First-principles data

## CSi9 (No. 44)
Tersoff (force field) results
average volume per atom: 17.6 A^3/atom